Computed values

bare TiN(100), tricarbonyl(trimethylenemethane)ruthenium adsorbed on a full inhibitor layer of butylsilane (bound by SiH3(nBu) → SiC4H11* + ½ H2; 5.6 per nm²), 1.78 nm² cell, gas at 10 Pa | transition-state theory on r2SCAN+rVV10 (remark: not checked against measurements; its electronic state is in doubt; with estimated vibrations) | base-10 logarithm of the equilibrium fractional coverage of the intact adsorbate at 250 °C, without reactions -11.6
aminated monoclinic HfO$_2$(001) with 3.8 × 10¹⁴ cm⁻² bridging NH$_2$ and 3.8 × 10¹⁴ cm⁻² bridging OH, reaction O-H* + Hf(NMe2)4 → O-Hf(NMe2)3* + HNMe2 (Hf(NMe2)4 = tetrakis(dimethylamido)hafnium), supercell area of 1.06 nm² | optB88-vdW//r2SCAN+rVV10 (remark: not checked against measurements; the slab has a lower form) | reaction energy with the products still adsorbed, referenced to the separated reactants -1.44 eV | ΔE$_{rxn}$ (separated reactants → separated products) -1.25 eV | ΔE$_{rxn}$ (separated reactants → separated products, surface annealed) -1.86 eV | byproduct desorption energy, E$_{des}$ 0.19 eV
α-cristobalite SiO2(101) with 4.9 single silanols per nm², reaction O-H* + HfCp(NMe2)3 → O-Hf(C5H5)(NMe2)2* + HNMe2 (HfCp(NMe2)3 = (cyclopentadienyl)tris(dimethylamido)hafnium), 1.63 nm² cell, gas at 10 Pa | transition-state theory on HSE06-D3(BJ)//r2SCAN+rVV10 (remark: r2SCAN+rVV10 missed its lab check on sticking probabilities; a lower path may exist) | k$_B$ T² d ln k/dT for the reaction from the adsorbed state at 250 °C 0.06 eV | log10[k(250 °C)/s⁻¹] for the adsorbed precursor state reacting 12.2 | lg(k$_{rev}$/s⁻¹), T = 250 °C 5.0 | log10 of the fraction of impinging molecules that react at 250 °C 0.0
clean tungsten (110) surface, MoO2Cl2 adsorbed on a full inhibitor layer of ethanol (bound by EtOH → C2H5O* + ½ H2; 6.7 per nm²), less one molecule per cell,, supercell area of 1.48 nm² | rev-vdW-DF2//r2SCAN+rVV10 (remark: not checked against measurements; it binds more strongly between the inhibitors; the adsorbed precursor is ionized, so this holds only at about one per cell; the reference layer relaxed to a lower form) | ΔE$_{ads}$ for the molecularly adsorbed state (negative = stable) -0.71 eV
bare Ru(0001), reaction Ta(NtBu)(NMe2)3 → C10H26N4Ta* + H* (by C-H scission; Ta(NtBu)(NMe2)3 = (tert-butylimido)tris(dimethylamido)tantalum) at a full inhibitor layer of butanethiol (bound by BuSH → C4H9S* + ½ H2; 5.7 per nm²), less one molecule per cell,, 1.57 nm² cell | r2SCAN+rVV10 (remark: an unconfirmed saddle) | C–H distance of the forming or breaking bond in the activated complex 1.73 Å | H–Ru distance of the forming or breaking bond in the activated complex 1.67 Å | C–Ru distance of the forming or breaking bond in the activated complex 2.45 Å
clean copper (111) surface, reaction MoO2(acac)2 → MoO(acac)2* + O* (MoO2(acac)2 = bis(acetylacetonato)dioxomolybdenum), 1.48 nm² surface unit cell, gas-phase pressure of 10 Pa | transition-state theory on optB88-vdW//r2SCAN+rVV10 (remark: r2SCAN+rVV10 missed its lab check on sticking probabilities; the path was followed in a higher electronic state; with estimated vibrations) | log10[k(250 °C)/s⁻¹] for the adsorbed precursor state reacting -3.1